Calculated properties

[r2SCAN+rVV10] hexagonal BeO(101̄0) on top of cubic RuAl(100) (remark: this method missed its lab check): zero-frequency relative permittivity of the film in the normal direction = 6.70
[r2SCAN+rVV10] tetragonal HfO₂(001) on top of cubic Ni(100) (remark: this method missed its lab check): zero-frequency relative permittivity of the film in the normal direction = 16.2
[r2SCAN+rVV10] cubic BaZrO₃(100) on top of tetragonal Mo₂N(001) (remark: carriers leaked into the film; it rests on a soft mode; this method missed its lab check): zero-frequency relative permittivity of the film in the normal direction = 49.1
[r2SCAN+rVV10] trigonal La₂O₃(0001) on top of cubic Cu(111) (remark: this method missed its lab check): zero-frequency relative permittivity of the film in the normal direction = 25.1
[r2SCAN+rVV10] hexagonal BeO(101̄0) on top of cubic Ir(100) (remark: this method missed its lab check): zero-frequency relative permittivity of the film in the normal direction = 6.70
[r2SCAN+rVV10] orthorhombic YF₃(101) on top of cubic Fe(110) (remark: this method missed its lab check): zero-frequency relative permittivity of the film in the normal direction = 12.1
[r2SCAN+rVV10] cubic La₂Hf₂O₇(110) on top of cubic Ir(110) (remark: this method missed its lab check): zero-frequency relative permittivity of the film in the normal direction = 25.0
[r2SCAN+rVV10] rhombohedral AlF₃(011̄2) on top of cubic Ni(100) (remark: this method missed its lab check): zero-frequency relative permittivity of the film in the normal direction = 4.87